Calculated properties

Compound, Space group, Method, Remark, Result, experiment
Mg2Pd2Zn, Immm, PET-OMat-S (machine-learned potential), -, G_VRH 28.03 GPa; Young's modulus (Voigt–Reuss–Hill average) 75.31 GPa; ν_VRH 0.343; longitudinal sound velocity vl (polycrystalline) 4.359 km s⁻¹; transverse wave speed cT in a polycrystalline solid 2.130 km s⁻¹; elastic-constant Debye temperature TD 274.0 K, -
Mn4TaZr, F-43m, r2SCAN, doubtful, G_VRH 90.99 GPa; Young's modulus (Voigt–Reuss–Hill average) 233.6 GPa; second-order elastic constant C11 295.0 GPa; second-order elastic constant C12 122.3 GPa; second-order elastic constant C44 94.20 GPa; ν_VRH 0.284, -
SrMgRh2Ge2, P-3m1, PET-OMat-S (machine-learned potential), -, G_VRH 43.21 GPa; Young's modulus (Voigt–Reuss–Hill average) 108.7 GPa; second-order elastic constant C11 167.1 GPa; second-order elastic constant C12 62.29 GPa; second-order elastic constant C13 32.85 GPa; second-order elastic constant C33 107.2 GPa, -
Ca2Sc2O5, C2/m, rigid-ion Morse (force field), -, G_VRH 75.04 GPa; Young's modulus (Voigt–Reuss–Hill average) 193.5 GPa; ν_VRH 0.289; longitudinal sound velocity vl (polycrystalline) 8.421 km s⁻¹; transverse wave speed cT in a polycrystalline solid 4.587 km s⁻¹; elastic-constant Debye temperature TD 648.9 K, -
Al2CdSe3Te, P1, PBEsol, -, G_VRH 18.97 GPa; Young's modulus (Voigt–Reuss–Hill average) 48.15 GPa; largest normal-mode wavenumber at the simulation cell's Brillouin-zone center 361.0 cm⁻¹; ν_VRH 0.269; longitudinal sound velocity vl (polycrystalline) 3.581 km s⁻¹; transverse wave speed cT in a polycrystalline solid 2.013 km s⁻¹, -
Hg3ZnSe4, I-42m, PBEsol, -, G_VRH 17.13 GPa; Young's modulus (Voigt–Reuss–Hill average) 46.53 GPa; second-order elastic constant C11 67.46 GPa; second-order elastic constant C12 48.21 GPa; second-order elastic constant C13 48.17 GPa; second-order elastic constant C33 67.18 GPa, -
AsIrLaO, P4/nmm, MACE-MPA-0 (machine-learned potential), -, G_VRH 53.69 GPa; Young's modulus (Voigt–Reuss–Hill average) 139.7 GPa; second-order elastic constant C11 212.1 GPa; second-order elastic constant C12 99.04 GPa; second-order elastic constant C13 77.35 GPa; second-order elastic constant C33 146.4 GPa, -
CuNbNi2, I4/mmm, MACE-MPA-0 (machine-learned potential), -, G_VRH 97.84 GPa; Young's modulus (Voigt–Reuss–Hill average) 254.0 GPa; second-order elastic constant C11 298.7 GPa; second-order elastic constant C12 140.7 GPa; second-order elastic constant C13 178.5 GPa; second-order elastic constant C33 295.7 GPa, -
Ge3SiSn6, R3m, PET-OMAD-S (machine-learned potential), -, G_VRH 21.75 GPa; Young's modulus (Voigt–Reuss–Hill average) 56.61 GPa; second-order elastic constant C11 80.28 GPa; second-order elastic constant C12 32.02 GPa; second-order elastic constant C13 28.52 GPa; second-order elastic constant C33 88.91 GPa, -
Au9InSb2, P-3m1, MACE-MPA-0 (machine-learned potential), -, G_VRH 3.76 GPa; Young's modulus (Voigt–Reuss–Hill average) 11.14 GPa; second-order elastic constant C11 106.1 GPa; second-order elastic constant C12 99.92 GPa; second-order elastic constant C13 107.1 GPa; second-order elastic constant C33 114.9 GPa, -
H4PtSr2, I4/mmm, PET-OMAD-S (machine-learned potential), -, G_VRH 26.10 GPa; Young's modulus (Voigt–Reuss–Hill average) 65.44 GPa; second-order elastic constant C11 90.43 GPa; second-order elastic constant C12 23.60 GPa; second-order elastic constant C13 19.43 GPa; second-order elastic constant C33 92.79 GPa, -
rutile-type ZrO2, P42/mnm, r2SCAN, -, G_VRH 98.91 GPa; Young's modulus (Voigt–Reuss–Hill average) 257.1 GPa; second-order elastic constant C11 260.8 GPa; second-order elastic constant C12 185.5 GPa; second-order elastic constant C13 150.1 GPa; second-order elastic constant C33 467.7 GPa, "ZrO2 (monoclinic, P21/c): shear modulus 96.3 GPa (polycrystal, 298 K); ZrO2 (phase not stated): Young's modulus 190 GPa (298 K)"
Bi2Cs2Ga2O, C2/m, PBEsol, -, G_VRH 13.76 GPa; Young's modulus (Voigt–Reuss–Hill average) 34.22 GPa; largest normal-mode wavenumber at the simulation cell's Brillouin-zone center 588.9 cm⁻¹; ν_VRH 0.244; longitudinal sound velocity vl (polycrystalline) 2.520 km s⁻¹; transverse wave speed cT in a polycrystalline solid 1.467 km s⁻¹, -
orthorhombic BaF2, Pnma, r2SCAN, -, G_VRH 21.17 GPa; Young's modulus (Voigt–Reuss–Hill average) 57.02 GPa; ν_VRH 0.347; longitudinal sound velocity vl (polycrystalline) 4.066 km s⁻¹; transverse wave speed cT in a polycrystalline solid 1.970 km s⁻¹, "BaF2 (Fm-3m): shear modulus 25.5 GPa, Young's modulus 65.4 GPa (298 K, Hill average of single-crystal elastic constants); BaF2 (fluorite, Fm-3m): longitudinal speed of sound 4.342 km/s (298 K, Hill average, pulse superposition), transverse speed of sound 2.28 km/s (polycrystal); BaF2 (phase not stated): Poisson's ratio 0.31 (195 K, Hill average of single-crystal elastic constants)"
MoAlN2, P3m1, PET-MAD-S 1.6 (machine-learned potential), -, G_VRH 117.5 GPa; Young's modulus (Voigt–Reuss–Hill average) 304.0 GPa; second-order elastic constant C11 407.9 GPa; second-order elastic constant C12 164.5 GPa; second-order elastic constant C13 128.1 GPa; second-order elastic constant C33 562.8 GPa, -
Al5Bi2PSb2, Imm2, PET-OMat-S (machine-learned potential), -, G_VRH 27.78 GPa; Young's modulus (Voigt–Reuss–Hill average) 70.01 GPa; ν_VRH 0.260; longitudinal sound velocity vl (polycrystalline) 4.272 km s⁻¹; transverse wave speed cT in a polycrystalline solid 2.432 km s⁻¹; elastic-constant Debye temperature TD 261.2 K, -
BeBi2Cs2K2, R-3m, PET-MAD-S 1.6 (machine-learned potential), -, G_VRH 3.30 GPa; Young's modulus (Voigt–Reuss–Hill average) 9.00 GPa; second-order elastic constant C11 18.76 GPa; second-order elastic constant C12 6.88 GPa; second-order elastic constant C13 6.26 GPa; second-order elastic constant C33 22.06 GPa, -
AlAuPt2, P4/mmm, EAM (force field), -, G_VRH 45.18 GPa; Young's modulus (Voigt–Reuss–Hill average) 126.3 GPa; second-order elastic constant C11 256.0 GPa; second-order elastic constant C12 186.6 GPa; second-order elastic constant C13 185.8 GPa; second-order elastic constant C33 235.0 GPa, -
InMg3Ni2Sc4, Amm2, MACE-MPA-0 (machine-learned potential), -, G_VRH 30.85 GPa; Young's modulus (Voigt–Reuss–Hill average) 78.51 GPa; largest normal-mode wavenumber at the simulation cell's Brillouin-zone center 236.5 cm⁻¹; ν_VRH 0.272; longitudinal sound velocity vl (polycrystalline) 4.973 km s⁻¹; transverse wave speed cT in a polycrystalline solid 2.781 km s⁻¹, -
BaCaGe4Se10, P1, SevenNet-l3i5 (machine-learned potential), -, G_VRH 10.04 GPa; Young's modulus (Voigt–Reuss–Hill average) 26.34 GPa; ν_VRH 0.312; longitudinal sound velocity vl (polycrystalline) 2.849 km s⁻¹; transverse wave speed cT in a polycrystalline solid 1.490 km s⁻¹; elastic-constant Debye temperature TD 161.8 K, -
ClHK2S, P21/m, PBEsol, -, G_VRH 6.47 GPa; Young's modulus (Voigt–Reuss–Hill average) 17.13 GPa; ν_VRH 0.324; longitudinal sound velocity vl (polycrystalline) 3.624 km s⁻¹; transverse wave speed cT in a polycrystalline solid 1.848 km s⁻¹, -
Bi2BrIO2, P4mm, PET-OMat-S+D3(BJ) (machine-learned potential), -, G_VRH 19.41 GPa; Young's modulus (Voigt–Reuss–Hill average) 49.53 GPa; second-order elastic constant C11 110.5 GPa; second-order elastic constant C12 51.36 GPa; second-order elastic constant C13 19.56 GPa; second-order elastic constant C33 26.67 GPa, -
Ag2Na4ORb2S3, Pm, HSE06, -, G_VRH 5.26 GPa; Young's modulus (Voigt–Reuss–Hill average) 14.40 GPa; largest normal-mode wavenumber at the simulation cell's Brillouin-zone center 558.2 cm⁻¹; ν_VRH 0.369; longitudinal sound velocity vl (polycrystalline) 2.902 km s⁻¹; transverse wave speed cT in a polycrystalline solid 1.323 km s⁻¹, -
AsBi2K4PSr4, I4mm, MACE-MPA-0+D3(BJ) (machine-learned potential), -, G_VRH 7.65 GPa; Young's modulus (Voigt–Reuss–Hill average) 20.18 GPa; second-order elastic constant C11 32.27 GPa; second-order elastic constant C12 6.78 GPa; second-order elastic constant C13 14.02 GPa; second-order elastic constant C33 35.00 GPa, -